solid Zn(tmeda)(C8H4F3O2S)2 (C8H4F3O2S has SMILES O=C(C=C([O-])C(F)(F)F)c1cccs1), molecular solid, space group: P21/c, formula units per primitive cell: 4 by rev-vdW-DF2 → mean r(Zn–O) 2.098 angstrom, mean r(Zn–N) 2.216 angstrom, closest intermolecular F···H contact 2.34 angstrom, closest intermolecular C···H contact 2.75 angstrom, closest intermolecular F···C contact 3.02 angstrom
solid Zn2(C6H14NO)2(Et)2 (C6H14NO has SMILES CC([O-])CCN(C)C), molecular solid, space group: P-1, formula units per primitive cell: 2 by rev-vdW-DF2 (remark: the volume may be wrong, to judge by measurements) → mean r(Zn–O) 2.012 angstrom, mean r(Zn–C) 1.983 angstrom, mean r(Zn–N) 2.230 angstrom, closest intermolecular C···H contact 2.64 angstrom, min. intermol. H-H dist. 2.21 angstrom, min. intermol. C-C dist. 3.40 angstrom